{"formula": "PtSe2", "case": "2D form, biaxially strained in plane by -2%", "xc": "SevenNet-0 (machine-learned potential)", "softest optical mode frequency at q = 0 (negative if unstable) [cm⁻¹]": 109.3}
{"formula": "FePtNi", "sg": "P3m1", "xc": "EAM (force field)", "softest optical mode frequency at q = 0 (negative if unstable) [cm⁻¹]": 74.34}
{"formula": "Nb2S3Se", "sg": "P3m1", "xc": "GFN1-xTB (tight binding)", "softest optical mode frequency at q = 0 (negative if unstable) [cm⁻¹]": -47.50}
{"formula": "Lu2SSe2", "sg": "P-6m2", "xc": "MACE-MPA-0 (machine-learned potential)", "softest optical mode frequency at q = 0 (negative if unstable) [cm⁻¹]": 20.73}
{"formula": "2H-GaP", "xc": "PBEsol", "softest optical mode frequency at q = 0 (negative if unstable) [cm⁻¹]": 73.40}
{"formula": "TaSbO5", "sg": "Pmc2_1", "xc": "MACE-MPA-0+D3(BJ) (machine-learned potential)", "remark": "doubtful", "softest optical mode frequency at q = 0 (negative if unstable) [cm⁻¹]": 33.75}
{"formula": "Sb2Te3", "sg": "Pnma", "xc": "MACE-MPA-0+D3(BJ) (machine-learned potential)", "softest optical mode frequency at q = 0 (negative if unstable) [cm⁻¹]": 10.77}
{"formula": "AuAlO2", "sg": "P3m1", "xc": "MACE-MPA-0 (machine-learned potential)", "softest optical mode frequency at q = 0 (negative if unstable) [cm⁻¹]": -34.53}